formula & symmetry & theory & wavelength (dip in reflectance) [nm] & reflectance (dip in reflectance) [%] \\
\hline
Ca$_2$Pt$_4$Al$_3$Sn intermetallic & P$\bar{4}$m2, No. 115 & r2SCAN & 540 & 58 \\
WCoPt$_2$ intermetallic & I4/mmm, No. 139 & r2SCAN & 660 & 57 \\
V$_4$Cr$_3$Pt intermetallic & P4/mmm, No. 123 & r2SCAN & 630 & 54 \\
Zr$_4$TiSiSb$_2$ & I4/mcm, No. 140 & r2SCAN & 440 & 39 \\
zirconium indium nitride Zr$_6$In$_2$N & Fm$\bar{3}$m, No. 225 & r2SCAN & 670 & 42 \\
lanthanum palladium germanide LaPdGe & P$\bar{6}$m2, No. 187 & r2SCAN & 560 & 39 \\
barium calcium copper germanide BaCa$_2$Cu$_2$Ge$_2$ & R$\bar{3}$m, No. 166 & r2SCAN & 390 & 39 \\
Sr$_2$MgGa$_4$Al$_3$ intermetallic & P$\bar{4}$m2, No. 115 & r2SCAN & 690 & 51 \\
Mg6Ga5Sn & Cmmm & r2SCAN & 690 & 67 \\
Ag5AuZn6 & Cmmm & r2SCAN & 480 & 56 \\
Y$_8$P$_3$NSe$_4$ & R$\bar{3}$m, No. 166 & r2SCAN & 590 & 13 \\
ScHf$_2$Ru$_3$ intermetallic & P$\bar{3}$m1, No. 164 & r2SCAN & 450 & 44 \\
Ca2PaRh2 & C2/c, #15 & r2SCAN & 530 & 42 \\
TiCo2 & P63/mmc & r2SCAN & 490 & 56 \\
CeS & Fm-3m & r2SCAN & 670 & 42 \\
Fe2C & Pnnm & r2SCAN & 440 & 48 \\
SrCaPd$_4$Sn$_2$ intermetallic & P$\bar{6}$m2, No. 187 & r2SCAN & 440 & 31 \\
calcium silver oxide CaAg$_6$O$_8$ & Fm$\bar{3}$m, No. 225 & r2SCAN & 540 & 19 \\
Nb3Zn & Pm-3m & r2SCAN & 660 & 55 \\
TaCu2Zn & P4/mmm & r2SCAN & 490 & 34 \\
Mg$_3$Ni$_4$In intermetallic & P4/mmm, No. 123 & r2SCAN & 420 & 39 \\
Hf$_2$MnZn intermetallic & P4/mmm, No. 123 & r2SCAN & 500 & 47 \\
lanthanum germanide LaGe$_3$ & P6$_3$/mmc, No. 194 & r2SCAN & 400 & 57 \\
Ba2Zn5In & Cmcm & r2SCAN & 460 & 47 \\